First-principles data

Q: What does r2SCAN meta-GGA give for C in an interstitial position in baddeleyite-type HfO<sub>2</sub> (charge +2, atom: Hf with 7 O at 2.02 to 2.25 Å and 1 C at 2.62 Å, 2.6 Å from the defect)?
A: The ground-state q<sub>Bader</sub>(Hf) is 2.61 e and the Bader charge difference Δq of Hf (defective minus pristine crystal) is -0.04 e.